Computed values

Li3CuO3 (P42/mnm), +1.5% biaxial strain in the (001) plane
functional: PBE
strain energy Es: 1.564 meV atom⁻¹
average in-plane stress (σxx + σyy)/2 (tensile > 0): 1.987 GPa

HfZrO4 (Pc), +0.75% biaxial strain in the (010) plane
functional: MACE-MPA-0 (machine-learned potential)
strain energy Es: 1.768 meV atom⁻¹
average in-plane stress (σxx + σyy)/2 (tensile > 0): 3.268 GPa

NaMgAs (P4/nmm), (001) plane strained biaxially by +2.4%
functional: revPBE+D3(BJ)
strain energy Es: 5.936 meV atom⁻¹
average in-plane stress (σxx + σyy)/2 (tensile > 0): 1.796 GPa

LaCrGe3 (P63/mmc), (0001) plane strained biaxially by -2%
functional: r2SCAN+rVV10
remark: doubtful
strain energy Es: 12.96 meV atom⁻¹
average in-plane stress (σxx + σyy)/2 (tensile > 0): -5.599 GPa

Ag2Cu2Al (R3m), +3.6% strain along the [0001] axis, no transverse cell relaxation
functional: EAM (force field)
strain energy Es: 8.747 meV atom⁻¹
σ (uniaxial, tension positive): 4.880 GPa

ordered SnS1.5Se0.5, sheet, uniaxial strain of +3% parallel to the shortest primitive vector
functional: MACE-MPA-0 (machine-learned potential)
strain energy Es: 6.172 meV atom⁻¹
uniaxial stress as force per unit width (positive for tension): 1.577 N/m

ordered W0.5Mo0.5O3 (P4mm), +1.6% strain along the [100] axis, no transverse cell relaxation
functional: BLYP
strain energy Es: 3.360 meV atom⁻¹
σ (uniaxial, tension positive): 4.603 GPa

InGa2Bi3 (P3m1), (0001) plane strained biaxially by +1.6%
functional: SevenNet-l3i5 (machine-learned potential)
strain energy Es: 3.455 meV atom⁻¹
average in-plane stress (σxx + σyy)/2 (tensile > 0): 0.971 GPa